Simulation summary

V(PO4)F (vanadium fluorophosphate) (P-1) by r2SCAN+U => closest P–O contact distance 1.51 angstrom, closest V–O contact distance 1.84 angstrom, closest V–F contact distance 1.94 angstrom